Compound, Symmetry, System, experiment, Theory, Remark, Result
ordered ScGa₀.₅Al₀.₅O₃, "P6̄m2, No. 187", -3.6% equibiaxial strain in (112̄0), -, mBJ, -, calculated band gap 5.5 eV
fluorite-type SrCl2, Fm-3m, -, band gap = 7.5 eV, GW (G₀W₀@PBE), -, calculated band gap 7.6 eV
MnCuSb, "I4̄m2, No. 119", +1% equibiaxial strain in (100), -, MACE-MPA-0 (machine-learned potential), -, volume 19 Å³/atom
RuB2, Pmmn, "+2% uniaxial strain along [001], other dimensions held", -, r²SCAN, -, mean distance to the nearest neighbour 1.936 Å; shortest distance from Ru to its first shell of neighbours 2.180 Å; longest distance from Ru to its first shell of neighbours 2.320 Å
Pd₆Eu₆P₁₇, "I4̄3m, No. 217", -, -, PBE+U, -, net magnetic moment 1.4 μB/atom
BiMg₃, "Pm3̄m, No. 221", -, -, rSCAN, doubtful, mean Fermi velocity 10.34 10⁵ m/s
ordered In₀.₅Ga₀.₂₅Al₀.₂₅Sb, "Pmm2, No. 25", -, -, MACE-MPA-0 (machine-learned potential), -, shear modulus (Hill average) 20.71 GPa; Young's modulus (Hill average) 53.96 GPa; Poisson's ratio (Hill average) 0.303; Vickers hardness (empirical estimate) 3.127 GPa; longitudinal speed of sound in a polycrystal 3.775 km/s; transverse speed of sound in a polycrystal 2.007 km/s
NaBa4Sb3O, I4/mcm, -, -, PBE, -, mean electron effective mass 0.49 m_e